Calculated properties

GGA-PBE predicts that WMoO6 (Cmm2) (started as Cmm2 (form 2)) (remark: doubtful: a label or description may not fit the structure that was computed) has a formation enthalpy of -2.05 eV/atom.
GGA-PBE predicts that Pb2ZrTiO6 (P4/mmm) has a calculated direct band gap of 1.660 eV.